- zinc blende Si0.5Ge0.5 (F-43m), H_i–Ga_Si pair, an ordered alloy, charge 0, Cs symmetry, local vibrational mode: the 3rd highest of 4 found about its light atoms, mostly of atoms other than the defect's H, in a phonon gap: RPBE at r2SCAN's lattice (remark: its lab check passed, but had no case like this) harmonic frequency calculated in the 64-atom host supercell with one k-point 297 1/cm